When MoPt (space group Pmma) (+1.5% biaxial strain in the (001) plane) is calculated with PET-MAD-S 1.6 (machine-learned potential), the average volume per atom is 15.4 A^3/atom.
When CaAl2Te4 (space group I422) (+3% biaxial strain in the (110) plane, other dimensions held) is calculated with hybrid DFT (HSE06), the electron effective mass is 0.30 m₀.
When TeAsI (space group C2/m) is calculated with r²SCAN+D3(BJ), the theoretical direct gap Eg,dir is 1.062 eV.
When SrLi₆F₈ (space group No. 148) is calculated with PET-MAD-S 1.6 (machine-learned potential), the K0 is 59 GPa.
We ran DFT-PBEsol on LuAlH₆ (space group No. 166) and found that its theoretical direct gap Eg,dir is 2.555 eV.
When Au₅Ag₄ (space group No. 139) is calculated with OFR2 (remark: doubtful: it includes the strain energy of another functional's geometry), the formation enthalpy is -0.05 eV atom⁻¹.
When Sc₂SeTe₂ (space group No. 160) (-1.2% (0001) biaxial strain) is calculated with hybrid DFT (HSE06), the theoretical bandgap is 0.88 eV.
We ran MACE-MPA-0 (machine-learned potential) on NaBiHf₂O₆ (space group No. 12) and found that its K0 is 65 GPa.
When NbZnCd2In3 (space group C2/m) is calculated with hybrid DFT (HSE06), the formation enthalpy is -0.02 eV atom⁻¹.
We ran DFT-PBEsol on chalcopyrite AgGaSe2 (space group I-42d) (+1.12% shear strain between [001] and [110]) and found that its optical transition energy (median) is 3.760 eV, its elastic strain energy is 0.222 meV atom⁻¹ and its σ_shear is 0.261 GPa.
When Hf₂VSSe₅ (space group No. 156) is calculated with MS2, the magnetization M is 0.12 μB/atom.
We ran DFT (r2SCAN) on Sc₅Pt₄Sn (space group No. 123) (+2.4% strain applied along the [100] axis) and found that its mass density is 9.889 g cm⁻³, its average nearest-neighbour interatomic distance is 2.877 Å and its d_max from Sc to its first coordination shell is 3.348 Å.